Formula, Functional, Remark, Valence band discontinuity ΔEv (positive if higher in the film) [eV], Conduction band discontinuity ΔEc (positive if higher in the film) [eV]
P-4m2 InGaP2(100) [zincblende (110)] on Fd-3m Ge(110), r²SCAN+rVV10, not checked against measurements, -0.84, 0.17